Q: What does r²SCAN ΔSCF on r²SCAN+rVV10 geometries give for a Si atom (in C3H9Si; bonded to 3 C, and to N of the surface) of the adsorbed product of the step N-H* + SiMe3Cl → N-SiMe3* + HCl on β-Si₃N₄ (0001) with surface densities of 6.0 nm⁻² for NH₂ and 6.0 nm⁻² for NH (coverage 0.67 × 10¹⁴ cm⁻²) (remark: its lab check passed, but had no case like this; the product may have lower forms)?
A: The Si 2p3/2 XPS peak position on a binding-energy scale zeroed at the adsorbate-free surface's vacuum level and calibrated with one measured line is 104.60 eV, the Si 2p3/2 BE shift from the substrate signal is -0.07 eV, the Si 2p3/2 core-level shift excluding final-state screening, relative to the same line of the substrate is -0.49 eV and the Si 2p3/2 core-level shift from the substrate line (final-state part only) is 0.42 eV.

Q: What does PBEsol ΔSCF on r²SCAN+rVV10 geometries give for a Si atom (in C3H9Si; bonded to 3 C, and to O of the surface) of the adsorbed product of the step O-H* + SiMe3(NMe2) → O-SiMe3* + HNMe2 on Si(100)-(2×1), with one OH and one H on each dimer, and every OH on the same side of the row (coverage 0.85 per nm²) (remark: its lab check passed, but had no case like this; the product may have lower forms)?
A: The Si 2p3/2 XPS peak position on a binding-energy scale zeroed at the adsorbate-free surface's vacuum level and calibrated with one measured line is 105.30 eV and the Si 2p3/2 BE shift from the substrate signal is 1.59 eV.

Task: estimate the HSE06 ΔSCF on r²SCAN+rVV10 geometries result for a surface Si atom (bonded to 2 O and C, and to Cl of the adsorbate; 1.9 Å below the adsorbate-free surface's top heavy atom) beside reacted atomic Cl (bonded to the surface, from which CH3 came loose) on amorphous SiO₂ with 4.1 Si-CH₃ groups/nm² (coverage 0.69 × 10¹⁴ cm⁻²) (remark: its lab check passed, but had no case like this; one small patch, and a learned potential made the glass; other products may be lower).
Answer: Si 2p3/2 XPS peak position on a binding-energy scale zeroed at the adsorbate-free surface's vacuum level and calibrated with one measured line 107.59 eV and Si 2p3/2 BE shift from the substrate signal -0.52 eV

Task: estimate the RPBE ΔSCF on r²SCAN+rVV10 geometries result for a surface Si atom (bonded to 2 Si and 4 Ti, and to Ga of the adsorbate; 0.1 Å below the adsorbate-free surface's top heavy atom) beside intact adsorbed GaMe3 on bare (001) surface of C54-TiSi₂ (coverage 0.64 × 10¹⁴ cm⁻²) (remark: its lab check passed, but had no case like this; the thin slab distorts; the surface is metastable, as it has a lower form; at best metastable, as a reacted form is lower).
Answer: Si 2p3/2 binding energy (referenced to the Fermi level, calibrated to one measured line) 99.04 eV and Si 2p3/2 BE shift from the substrate signal -0.03 eV

Task: estimate the PBEsol ΔSCF on r²SCAN+rVV10 geometries result for a Si atom (in H2ISi; bonded to 2 H and I, and to Ge of the surface) of reacted SiH2I2 (split into H2ISi (on Ge and Si) and I (on Si)) on (100)-oriented Si₀.₅Ge₀.₅ with a bare surface (tilted dimers, p(2×2) superstructure) (coverage 0.82 × 10¹⁴ cm⁻²) (remark: its lab check passed, but had no case like this; one random arrangement of the alloy; other products may be lower; less sure, as electrons probably drifted into a level that the hole pulls down).
Answer: Si 2p3/2 XPS peak position on a binding-energy scale zeroed at the adsorbate-free surface's vacuum level and calibrated with one measured line 105.74 eV and Si 2p3/2 BE shift from the substrate signal 1.45 eV

Task: estimate the HSE06 ΔSCF on r²SCAN+rVV10 geometries result for a Si atom (bonded to C and 3 Cl, and to O of the surface) of intact adsorbed SiMeCl3 on am-Al₂O₃ with a surface OH concentration of 7.2 per nm² (coverage 0.90 × 10¹⁴ cm⁻²) (remark: its lab check passed, but had no case like this; one small patch, and a learned potential made the glass; the surface is metastable, as it has a lower form; at best metastable, as a reacted form is lower; a bond of the surface opens).
Answer: Si 2p3/2 XPS peak position on a binding-energy scale zeroed at the adsorbate-free surface's vacuum level and calibrated with one measured line 107.90 eV

Task: estimate the r²SCAN ΔSCF on r²SCAN+rVV10 geometries result for a Si atom (bonded to 3 Cl and Si) of intact adsorbed Si2Cl6 on monoclinic HfO₂(1̄11) hydroxylated to 2.3 bridged and 2.3 terminal OH groups/nm² (coverage 0.76 × 10¹⁴ cm⁻²) (remark: its lab check passed, but had no case like this; partly dissociated, with a bond stretched by over 18%; at best metastable, as a reacted form is lower).
Answer: Si 2p3/2 XPS peak position on a binding-energy scale zeroed at the adsorbate-free surface's vacuum level and calibrated with one measured line 107.11 eV

Task: estimate the PBEsol ΔSCF on r²SCAN+rVV10 geometries result for a Si atom (bonded to H and 3 N) of gaseous tris(dimethylamino)silane (SiH(NMe2)3) (gas phase, single molecule).
Answer: Si 2p3/2 photoelectron peak position on a vacuum-referenced binding-energy scale calibrated with one experimental line 106.08 eV and Si 2p3/2 XPS peak shift in binding energy, referenced to Si with 4 bonded H neighbours in SiH₄ vapour -1.01 eV

Q: What does PBEsol ΔSCF on r²SCAN+rVV10 geometries give for a surface Si atom (bonded to 4 Ni and Si, and to I of the adsorbate; 0.1 Å above the adsorbate-free surface's top heavy atom) beside reacted HI (split into I (on Si) and H (on Si)) on clean NiSi(010) (Pnma setting, b the shortest axis) (coverage 0.89 × 10¹⁴ cm⁻²) (remark: its lab check passed, but had no case like this; the thin slab distorts; the surface is metastable, as it has a lower form; other products may be lower)?
A: The Si 2p3/2 binding energy (referenced to the Fermi level, calibrated to one measured line) is 99.83 eV and the Si 2p3/2 BE shift from the substrate signal is 0.06 eV.

Q: What does HSE06 ΔSCF on r²SCAN+rVV10 geometries give for a Si atom (in C6H18N3Si; bonded to 3 N, and to O of the surface) of reacted SiH(NMe2)3 (split into C6H18N3Si (on O and Zn) and H (on Ga)) on bare amorphous InGaZnO4 (coverage 0.86 per nm²) (remark: its lab check passed, but had no case like this; one small patch, and a learned potential made the glass; other products may be lower)?
A: The Si 2p3/2 XPS peak position on a binding-energy scale zeroed at the adsorbate-free surface's vacuum level and calibrated with one measured line is 107.57 eV.

Q: What does PBEsol ΔSCF on r²SCAN+rVV10 geometries give for a surface Si atom (bonded to 3 Co and 3 Si, and to F of the adsorbate; 0.1 Å below the adsorbate-free surface's top heavy atom; one of 2 alike) beside reacted NF3 (split into N (on Co and Si) and 3 × F (on Si)) on adsorbate-free CoSi₂(111) cut to expose an intact Si-Co-Si sandwich layer (coverage 0.91 × 10¹⁴ cm⁻²) (remark: its lab check passed, but had no case like this; other products may be lower)?
A: The Si 2p3/2 binding energy (referenced to the Fermi level, calibrated to one measured line) is 100.04 eV and the Si 2p3/2 BE shift from the substrate signal is 0.46 eV.

Task: estimate the RPBE ΔSCF on r²SCAN+rVV10 geometries result for a Si atom (in SiH; bonded to H, and to O and 3 Ru of the surface; one of 2 alike) of reacted Si2H6 (split into 2 × SiH2 (on O and Ru) and 2 × H (on Ru)) on Ru(0001) with one hcp-bound O atom per four top-layer Ru atoms (2×2 periodicity) (coverage 0.99 × 10¹⁴ cm⁻²) (remark: its lab check passed, but had no case like this; other products may be lower).
Answer: Si 2p3/2 binding energy (referenced to the Fermi level, calibrated to one measured line) 100.69 eV

Q: What does PBEsol ΔSCF on r²SCAN+rVV10 geometries give for a Si atom (in SiH; bonded to H, and to 3 Co of the surface) of reacted SiH2I2 (split into SiH (on Co), H (on Co) and 2 × I (on Co)) on clean Co(0001) surface (coverage 1.19 × 10¹⁴ cm⁻²) (remark: its lab check passed, but had no case like this; other products may be lower)?
A: The Si 2p3/2 binding energy (referenced to the Fermi level, calibrated to one measured line) is 99.14 eV.

Task: estimate the RPBE ΔSCF on r²SCAN+rVV10 geometries result for a Si atom (in ClSi; bonded to Cl, and to 2 Ru of the surface) of reacted SiH2Cl2 (split into ClSi (on Ru), 2 × H (on Ru) and Cl (on Al and Ru)) on bare RuAl(110) (coverage 1.00 per nm²) (remark: its lab check passed, but had no case like this; other products may be lower).
Answer: Si 2p3/2 binding energy (referenced to the Fermi level, calibrated to one measured line) 99.79 eV

Q: What does PBEsol ΔSCF on r²SCAN+rVV10 geometries give for a Si atom (bonded to N and 3 C; one of 4 alike) of gaseous bis(bis(trimethylsilyl)amido)germanium (Ge(hmds)2) (isolated molecule)?
A: The Si 2p3/2 photoelectron peak position on a vacuum-referenced binding-energy scale calibrated with one experimental line is 105.70 eV and the Si 2p3/2 XPS peak shift in binding energy, referenced to Si with 4 bonded H neighbours in SiH₄ vapour is -1.40 eV.